DFT results

DFT-PBEsol predicts that BaFBr (P4/nmm) (fixed SrFBr cell) has a calculated smallest direct gap of 4.156 eV.

DFT-PBE gives CdHg2Te3 (C2) (+3% axial strain along [100] at fixed cross-section) a strain-induced change in total energy of 2.898 meV/atom and a uniaxial stress σ (positive in tension) of 0.876 GPa.

vdW-DF2 gives WMoCo6 (P-6m2) (-2% uniaxial strain along [11-20]) a near-Fermi-level density of states (DOS, window half-width ≈ 0.2 eV) of 0.730 states/eV per atom, a spin polarization near the Fermi level of -10.25 % and a maximum spin magnetic moment on a single atom of 0.381 μB.

r2SCAN+rVV10 predicts that a 2D form of SnPt2S2Te3Se (uniaxial strain of +2.4% parallel to the shortest primitive vector, no Poisson relaxation) has a calculated smallest direct gap of 1.477 eV.